We ran r²SCAN+rVV10 on rock-salt AlN doped with 16.7 at.% In (cation basis) (0 GPa, Al40In8N48 quasirandom supercell, single configuration) (remark: not checked against measurements) and found that its a lattice parameter is 4.162 Å.
We ran DFT-PBEsol on tetragonal (P42/nmc) Hf0.5Zr0.5O2 with Si on 6.25% of the cation sites (clamped to the polar phase's (001) plane at -1% biaxial strain, in its own lowest orientation, one quasi-random Hf15Zr15Si2O64 cell) (remark: not checked against measurements; the tetragonal cell is distorted, and is tetragonal only on average) and found that its smallest of the three pseudocubic lattice parameters is 4.968 Å, its second-longest pseudocubic lattice parameter is 5.068 Å and its largest pseudocubic lattice parameter is 5.230 Å.